Calculated properties

At the transition-state theory on r²SCAN+rVV10 (no better than guessing on published processes) level, the initial uptake of MoOCl4 after the inhibitor ethanol (100 Pa; a layer with a one-molecule gap in each cell wherever it stays) on clean Mo(110) vs. amorphous SiO2 with 4.1 OH/nm² (precursor at 10 Pa) (remark: this method missed its lab check on sticking probabilities; first steps on ideal surfaces, not a film's selectivity; one patch of a glass that a learned potential made; the slab has a lower form; this approach missed its lab check on selectivity; uptake on Mo(110) is rough) shows a log10(R_Mo(110)/R_SiO2) for uptake at 250 °C of 1.2.